V$_{2}$MgO$_{6}$ [Amm2, No. 38], neutral oxygen vacancy defect (Va$_\text{O}$) (2-fold site), 36-atom cell by PBEsol (remark: doubtful: the moment doesn't fit the electron count, so bands are partly filled on this k-mesh) => M$_{tot}$ per cell 1.778 μ_B, max. atomic spin moment m$_{s}$ 0.640 μ_B
α-Ge$_{3}$N$_{4}$, carbon-on-nitrogen substitution (C$_\text{N}$) (site 3 of 4), 1 in 16 by r2SCAN => M$_{tot}$ per cell 0.999 μ_B, max. atomic spin moment m$_{s}$ 0.425 μ_B
orthorhombic MgSiN$_{2}$ [Pna2$_{1}$, No. 33], boron-on-silicon substitution (B$_\text{Si}$), 25% B by revPBE => M$_{tot}$ per cell 0.998 μ_B, max. atomic spin moment m$_{s}$ 0.095 μ_B
C15 Co$_{2}$Ta, manganese-on-cobalt substitution (Mn$_\text{Co}$), 1 in 16 by PBE (remark: doubtful) => M$_{tot}$ per cell 6.835 μ_B
MgCd2Zn3O6 [Cm], neutral Cd vacancy (site 2 of 2), 36-atom cell by PBE => M$_{tot}$ per cell 1.989 μ_B, max. atomic spin moment m$_{s}$ 0.274 μ_B
anatase HfO$_{2}$, niobium-on-hafnium substitution (Nb$_\text{Hf}$), under -0.5% of biaxial strain in the (001) plane, 1 in 10 by TPSS => M$_{tot}$ per cell 0.998 μ_B, max. atomic spin moment m$_{s}$ 0.672 μ_B
spinel Ni$_{2}$GeO$_{4}$, antimony-on-germanium substitution (Sb$_\text{Ge}$), 1 in 4 by r2SCAN => M$_{tot}$ per cell 15.04 μ_B, max. atomic spin moment m$_{s}$ 1.634 μ_B
ScLiS$_{2}$ [R$\bar{3}$m, No. 166], antimony-on-sulfur substitution (Sb$_\text{S}$), 1 in 14 by PBEsol => M$_{tot}$ per cell 0.924 μ_B, max. atomic spin moment m$_{s}$ 0.220 μ_B
cubic ZrZnF$_{6}$, neutral zirconium vacancy defect (Vac$_\text{Zr}$), 32-atom cell by r2SCAN => M$_{tot}$ per cell 4 μ_B, max. atomic spin moment m$_{s}$ 0.412 μ_B
Be2Cd2HgTe5 [Cm], Sb substituting for Te (next to 1 Cd and 3 Hg), 1 in 15 by r2SCAN (remark: doubtful: the moment doesn't fit the electron count, so bands are partly filled on this k-mesh) => M$_{tot}$ per cell 0.548 μ_B, max. atomic spin moment m$_{s}$ 0.070 μ_B
ReAg2Cl6 [R-3], Cd substituting for Ag, 12.5% Cd by rev-vdW-DF2 => M$_{tot}$ per cell 11 μ_B, max. atomic spin moment m$_{s}$ 2.103 μ_B
GaIn$_{3}$O$_{6}$ [R3, No. 146], lead-on-indium substitution (Pb$_\text{In}$) (site 3 of 3), 1 in 12 by LDA (remark: doubtful) => M$_{tot}$ per cell 0.464 μ_B, max. atomic spin moment m$_{s}$ 0.099 μ_B
Sn2Ge3Si3 [P3m1], Mn substituting for Si (site 3 of 3), 1 in 12 by LDA (remark: doubtful: the moment doesn't fit the electron count, so bands are partly filled on this k-mesh) => M$_{tot}$ per cell 3.444 μ_B, max. atomic spin moment m$_{s}$ 3.064 μ_B
AlGa$_{4}$YN$_{6}$ [P3m1, No. 156], carbon-on-nitrogen substitution (C$_\text{N}$) (site 6 of 6), 16.7% C by PBE (remark: doubtful) => M$_{tot}$ per cell 0.120 μ_B, max. atomic spin moment m$_{s}$ 0.031 μ_B
HCrO$_{2}$ [Pm, No. 6], neutral chromium vacancy defect (Vac$_\text{Cr}$), 32-atom cell by PBE+U => M$_{tot}$ per cell 2 μ_B, max. atomic spin moment m$_{s}$ 2.855 μ_B
Al2GaB3N3P3 [P31m], neutral P vacancy, 36-atom cell by MS2 => M$_{tot}$ per cell 1 μ_B, max. atomic spin moment m$_{s}$ 0.102 μ_B